Computed values

PBEsol gives CoIr2MgC in P4/mmm a lowest optical phonon at the zone centre (negative if imaginary) of 103.0 cm⁻¹. PET-OMat-S (machine-learned potential) predicts that VCoGe in P63mc has a lowest optical phonon at the zone centre (negative if imaginary) of 119.8 cm⁻¹. MACE-MPA-0 (machine-learned potential) predicts that Ni2Co3Ge in P-3m1 has a lowest optical phonon at the zone centre (negative if imaginary) of 50.56 cm⁻¹. SevenNet-0 (machine-learned potential) gives Ga2Si2S7 in C2/m a lowest optical phonon at the zone centre (negative if imaginary) of -54.87 cm⁻¹. PBEsol predicts that PbIrNb in F-43m has a lowest optical phonon at the zone centre (negative if imaginary) of 158.2 cm⁻¹ and a birefringence (extraordinary less ordinary index) of 0.000. PBEsol predicts that Au2PtIn3 in P4/mmm has a lowest optical phonon at the zone centre (negative if imaginary) of 32.04 cm⁻¹. MACE-MPA-0 (machine-learned potential) predicts that Cu4Co2Al in P1 has a lowest optical phonon at the zone centre (negative if imaginary) of 126.5 cm⁻¹. EAM (force field) gives AlAgNiTi in F-43m a lowest optical phonon at the zone centre (negative if imaginary) of 150.5 cm⁻¹. PET-OMAD-S (machine-learned potential) predicts that LiInGa4Se8 in P-42m has a lowest optical phonon at the zone centre (negative if imaginary) of 41.56 cm⁻¹. PBEsol gives CoCrTa2 in P4/mmm a lowest optical phonon at the zone centre (negative if imaginary) of 94.44 cm⁻¹. MACE-MPA-0 (machine-learned potential) gives VNiO4 in C2/m a lowest optical phonon at the zone centre (negative if imaginary) of 98.25 cm⁻¹. Stillinger-Weber (force field) predicts that Hg3Cd3TeS3Se2 in Cm has a lowest optical phonon at the zone centre (negative if imaginary) of 47.21 cm⁻¹. AM05 gives Pb3Pt2 in P-3m1 a lowest optical phonon at the zone centre (negative if imaginary) of 48.89 cm⁻¹. PBEsol gives CuAg7 in C2/m a lowest optical phonon at the zone centre (negative if imaginary) of 57.92 cm⁻¹. PBEsol predicts that TiTa15 in Pm-3m has a lowest optical phonon at the zone centre (negative if imaginary) of 83.33 cm⁻¹. PET-OMat-S (machine-learned potential) gives NiRh4Hf3 in P4/mmm a lowest optical phonon at the zone centre (negative if imaginary) of 66.37 cm⁻¹. SevenNet-l3i5 (machine-learned potential) predicts that Pt2NiCo in P-6m2 has a lowest optical phonon at the zone centre (negative if imaginary) of 37.00 cm⁻¹. SevenNet-l3i5 (machine-learned potential) gives ZnHg4SeTe4 in R3m a lowest optical phonon at the zone centre (negative if imaginary) of 16.01 cm⁻¹. PBEsol+D3 predicts that K2GeCl6 in I4/m (remark: doubtful) has a lowest optical phonon at the zone centre (negative if imaginary) of 25.29 cm⁻¹. PET-OMat-S (machine-learned potential) predicts that MnHfC in P-62m has a lowest optical phonon at the zone centre (negative if imaginary) of 135.1 cm⁻¹. BEEF-vdW gives RhSbS in Pmn21 a lowest optical phonon at the zone centre (negative if imaginary) of 95.72 cm⁻¹. PBEsol gives NaLiZnSe2 in P3m1 a lowest optical phonon at the zone centre (negative if imaginary) of 75.31 cm⁻¹. rev-vdW-DF2 gives In4Nb2Ca in I4/mmm a lowest optical phonon at the zone centre (negative if imaginary) of 59.24 cm⁻¹. PET-OMAD-S (machine-learned potential) predicts that Na2AgCl3 in P-3m1 has a lowest optical phonon at the zone centre (negative if imaginary) of 68.18 cm⁻¹.